Calculations on a (110)-oriented surface of MoTiC in I4_1md, no. 109 (4.5 Å thick) with DFT (r2SCAN) yield a density of states within about 0.2 eV of the Fermi energy of 0.591 states/eV per atom.
With DFT-LDA, we obtain for SnIrSe4 in C2/m, no. 12 a density of states within about 0.2 eV of the Fermi energy of 0.646 states/eV per atom.
With HSE12s, we obtain for a (10-10)-oriented surface of Al6MnSi2 in P-62m, no. 189 (11.8 Å thick) (remark: doubtful) a density of states within about 0.2 eV of the Fermi energy of 0.254 states/eV per atom.
Calculations on a (100)-oriented surface of Pd3Co3Fe in Imm2, no. 44 (4.0 Å thick) with DFT (r2SCAN) yield a density of states within about 0.2 eV of the Fermi energy of 0.676 states/eV per atom, a spin polarization near the Fermi level of -60.36 % and a largest single-site spin moment (m_max) of 3.218 μB.
With DFT (PBEsol), we obtain for the (010) surface of Ca2LaIr in Pnma (4.8 Å film) a density of states within about 0.2 eV of the Fermi energy of 0.698 states/eV per atom.
Calculations on a (10-10) film of SnAs (about 10 Å thick, with Sb for the outermost As) with DFT (r2SCAN) yield a density of states within about 0.2 eV of the Fermi energy of 0.403 states/eV per atom.
With DFT (PBEsol), we obtain for the (11-20) surface of CaLaPt4In2 in P-6m2 (6.9 Å film) (remark: doubtful) a density of states within about 0.2 eV of the Fermi energy of 0.347 states/eV per atom.
Calculations on a (10-10)-oriented surface of In6Au7Sb2 in P-3m1, no. 164 (7.9 Å thick) with r2SCAN+SOC yield a density of states within about 0.2 eV of the Fermi energy of 0.295 states/eV per atom.
With hybrid DFT (HSE06), we obtain for Al2Pt4YMg in R-3m, no. 166 a density of states within about 0.2 eV of the Fermi energy of 0.366 states/eV per atom.
Calculations on a (10-10) film of CuPt2SrSi2 (roughly 11 angstroms thick, using the ordered phase's crystallographic axes) with hybrid DFT (HSE06) (remark: doubtful) yield a density of states within about 0.2 eV of the Fermi energy of 0.277 states/eV per atom.
Calculations on a (11-20)-oriented surface of Rh4TiMg3 in R-3m, no. 166 (6.5 Å thick) with hybrid DFT (HSE06) yield a density of states within about 0.2 eV of the Fermi energy of 0.323 states/eV per atom.
With hybrid DFT (HSE06), we obtain for Sc2Cu2Bi in P4/mbm a density of states within about 0.2 eV of the Fermi energy of 0.248 states/eV per atom.
Calculations on the (0001) surface of Fe6ZrGe4 in R-3m (6.6 Å film) with DFT (r2SCAN) (remark: not the ground state; doubtful) yield a density of states within about 0.2 eV of the Fermi energy of 0.482 states/eV per atom and a spin polarization near the Fermi level of -7.59 %.
With MS0, we obtain for the (100) surface of Sr2O5I in C2 (13.6 Å film) (remark: doubtful: the cells may differ in a second way, such as a distortion that only some of them made, so their differences needn't come from the stated change) a density of states within about 0.2 eV of the Fermi energy of 0.422 states/eV per atom.
Calculations on a (100)-oriented surface of CuTaTi in P4/nmm, no. 129 (8.0 Å thick) with r2SCAN+D3(BJ) yield a density of states within about 0.2 eV of the Fermi energy of 0.860 states/eV per atom.
With hybrid DFT (HSE06), we obtain for a (100)-oriented surface of MoB in I4_1/amd, no. 141 (7.8 Å thick) a density of states within about 0.2 eV of the Fermi energy of 0.506 states/eV per atom.